DFT results

Calculations on a (001)-oriented CaMgS2 surface (space group No. 63) (16.4 Å slab) with HSE06 hybrid DFT yield a conduction band minimum below the vacuum level of 1.62 eV. Calculations on a 2D slab of ScBr3 (space group No. 148) (1L) with HSE06+D3 yield a conduction band minimum below the vacuum level of 3.64 eV. Calculations on a (11-20)-oriented RbGdO2 surface (space group No. 166) (3.5 Å slab) with HISS yield a conduction band minimum below the vacuum level of 1.02 eV. With r2SCAN meta-GGA, we obtain for a (100)-oriented KTlSe2 surface (space group No. 140) (12.0 Å slab) a conduction band minimum below the vacuum level of 4.29 eV. Calculations on a (10-10)-oriented Zn3S2Se surface (space group No. 157) (17.3 Å slab) with r2SCAN+SOC yield a conduction band minimum below the vacuum level of 3.59 eV. With HSE06 hybrid DFT, we obtain for a (11-20)-oriented Ba2Ag2AsSb surface (space group No. 187) (4.7 Å slab) a conduction band minimum below the vacuum level of 2.44 eV. Calculations on the (010) surface of CdZn4Se3Te2 (space group Imm2) (8.4 Å film) with HSE06 hybrid DFT yield a conduction band minimum below the vacuum level of 3.47 eV. With r2SCAN+SOC, we obtain for a (11-20)-oriented KLiHgF6 surface (space group No. 149) (5.4 Å slab) a conduction band minimum below the vacuum level of 7.29 eV. With HSE06 hybrid DFT, we obtain for a (100)-oriented ordered Mg0.5Zn0.5O surface (space group No. 59) (9.0 Å slab) a conduction band minimum below the vacuum level of 3.45 eV. With r2SCAN meta-GGA, we obtain for a (110)-oriented NiO2F surface (space group No. 20) (7.9 Å slab) a conduction band minimum below the vacuum level of 5.59 eV. With mBEEF, we obtain for a 2D slab of Hf3Ti2S4Se6 (space group No. 8) (1L) a conduction band minimum below the vacuum level of 5.59 eV. Calculations on a 2D slab of In3GaSe2S2 (space group No. 6) (2 layers thick) with HSE06@PBE (remark: doubtful) yield a conduction band minimum below the vacuum level of 4.45 eV. Calculations on the (100) surface of Mg2AgGaS4 (space group I-42m) (14.2 Å film) with r2SCAN meta-GGA yield a conduction band minimum below the vacuum level of 4.63 eV. With HISS, we obtain for a 2D slab of VSe2H a conduction band minimum below the vacuum level of 4.01 eV. With r2SCAN meta-GGA, we obtain for a (010)-oriented ordered Sn0.25Si0.25Ge0.5 surface (space group No. 26) (slab thickness 7.1 Å, H-passivated) a conduction band minimum below the vacuum level of 3.65 eV. With DFT (PBEsol), we obtain for a (110)-oriented MgHfPt2Bi2 surface (space group No. 122) (4.6 Å slab) a conduction band minimum below the vacuum level of 3.91 eV.